First-principles data

transition-state theory on HSE06-D3(BJ)//r2SCAN+rVV10 with a CCSD(T) cluster correction run on α-cristobalite SiO2(101) at 4.9 NH2/nm², etch step (*O)3Si(NH2) + HF(g) → (*O)3SiF + NH3(g) (HF replacing NH2, with a neighbouring group of the surface as the proton's relay), 1.63 nm² cell (remark: r2SCAN+rVV10 missed its lab check on barriers; the surface is metastable, as it has a lower form) finished: log₁₀[r(1 Torr, 25 °C)/s⁻¹] for reaction from the gas phase (r per free site) = -12.3, log₁₀[r(1 Torr, 250 °C)/s⁻¹] for reaction from the gas phase (r per free site) = -6.5, log₁₀[r(1 Torr, 600 °C)/s⁻¹] for reaction from the gas phase (r per free site) = -3.5, log10 of the rate constant in s⁻¹ for reaction from the adsorbed state at 25 °C = -10.6, log10 of the rate constant in s⁻¹ for reaction from the adsorbed state at 250 °C = -1.1, log10 of the rate constant in s⁻¹ for reaction from the adsorbed state at 600 °C = 3.9